Calculated properties

| compound | system | theory | remark | Si-O distance at the transition state (a bond that the reaction forms) [Å] | O-H distance at the transition state (a bond that the reaction forms) [Å] | scissile O–H bond length in the transition structure [Å] | scissile Si–O bond length in the transition structure [Å] | ν$_{imag}$(TS) (lower bound) [cm⁻¹] |
|---|---|---|---|---|---|---|---|---|
| amorphous SiO$_{2}$ terminated with free OH groups at 1.4 per nm² | etch step (*O)3SiF + H2O(g) → (*O)2SiF(OH) + *OH (H2O breaking the Si-O back bond), fourfold-coordinated Si, initially 1.58 Å from F and 1.63/1.63/1.65 Å from its O neighbors, 1.65 Å bond dissociates, 1.45 nm² simulation cell | r²SCAN+rVV10 | one patch of a glass that a learned potential made; one site of one small amorphous model; the surface is metastable, as it has a lower form | 1.73 | 1.62 | 1.01 | 2.23 | 385 |